First-principles data

- BaSrZrRuO6 [Pmmm]: WC D(E) averaged from about 0.4 eV below to about 0.4 eV above EF 0.339 states/eV per atom, spin polarisation in the vicinity of the Fermi level -15.69 %, max. atomic spin moment ms 0.952 Bohr magnetons
- rhombohedral germanium(II) telluride, neutral Te-on-Ge antisite (Te_{Ge}), supercell of 32 atoms, under tellurium-rich conditions: r2SCAN defect formation energy 0.7 eV
- α-LiAlO2 [R-3m], (11-20) surface, 7.1 Å film: PBE+D3(BJ) theoretical smallest direct gap 3.259 eV
- In3PAsSb [Imm2], (100) surface, 8.9 Å film: SevenNet-0 (machine-learned potential) surface energy per unit area 0.4 J m-2